Calculations on CH3CH2OH(ad) → CH3CH2O(ad) + H(ad) on Cp/Rh(111) (Cp precoverage 1.9 × 10¹⁴ cm⁻²) (slab cell with a surface area of 1.57 nm²) with r²SCAN+rVV10//rev-vdW-DF2 (remark: not checked against measurements; the slab's lower magnetic state isn't used) yield a ΔE_r (each adsorbed species calculated separately) of -0.29 eV.
With HSE06-D3(BJ)//r²SCAN+rVV10, we obtain for the etch step (*N)(*O)2Si(OH) + H2O(g) → (*O)2Si(OH)2 + *NH (H2O breaking the Si-N back bond, with a neighbouring group of the surface as the proton's relay) on amorphous Si2N2O surface bearing 1.7 NH2 groups, 3.4 OH groups and 3.4 NH groups per square nanometer (Si center with bond distances of 1.62, 1.63 and 1.63 Å to O and 1.71 Å to N before reaction, 1.71 Å bond cleaved, 1.18 nm² simulation cell) (remark: not checked against measurements; its edge-sharing tetrahedra may be unusually reactive; one patch of a glass that a learned potential made; one site of one small amorphous model; the surface is metastable, as it has a lower form) a relative energy of the product (separated reactants = 0) of -0.33 eV.
With r²SCAN+rVV10, we obtain for the reaction Ge-Se + HF → Ge-F + H-Se of one molecule with one Ge-Se bond in amorphous GeSe (at one 2.4 Å bond picked as typical, with the attacked Ge bonded to 4 Se, and the leaving Se to 2 Ge at an angle of 98° to the bond) (remark: this method missed its lab check on reaction energies; a learned potential made the glass) a Δ_rE relative to the infinitely separated molecule and glass, negative if exoergic of 0.68 eV.
With optB88-vdW//rev-vdW-DF2, we obtain for the reaction Ni(tmeda)Cl* + AlH(CH3)2Cl* → NiH(tmeda)Cl* + Al(CH3)2Cl* on Al-terminated NiAl(100) (tmeda: tetramethylethylenediamine) (remark: this method puts whole depositions too far uphill; a bond is so stretched that an adsorbate may be little more than its pieces) a ΔE_r (each adsorbed species calculated separately) of -0.18 eV.